First-principles data

A two-dimensional (2D) nanosheet of Sb2STe2 (ε_biax = +1.5% in plane) was studied in GGA-PBEsol, where its lowest zone-centre optic mode frequency (negative when imaginary) equals 46.80 cm-1.

cubic perovskite KMgH3 (-0.75% (001) biaxial strain) was studied in GGA-PBEsol, where its lowest zone-centre optic mode frequency (negative when imaginary) equals 191.6 cm-1.

Within Stillinger-Weber (force field), Cd5HgSe5Te (P3m1, no. 156) is found to have a lowest zone-centre optic mode frequency (negative when imaginary) of 28.60 cm-1.

Within rVV10, L10 PtPd (P4/mmm) (-0.5% biaxial strain in the (001) plane) is found to have a lowest zone-centre optic mode frequency (negative when imaginary) of 133.7 cm-1.

Within GGA-PBE, a two-dimensional (2D) nanosheet of WMoTe4 is found to have a lowest zone-centre optic mode frequency (negative when imaginary) of 70.06 cm-1.

GeSnO4 (P21/c) (+0.8% biaxial strain in the (001) plane) was studied in PET-MAD-S 1.6 (machine-learned potential), where its lowest zone-centre optic mode frequency (negative when imaginary) equals 139.8 cm-1.

Within MACE-MPA-0 (machine-learned potential), Nb3WIr4Si4 (Pm) is found to have a lowest zone-centre optic mode frequency (negative when imaginary) of 83.29 cm-1.

TiSnSe4 (P3m1, no. 156) was studied in LDA, where its lowest zone-centre optic mode frequency (negative when imaginary) equals 20.17 cm-1.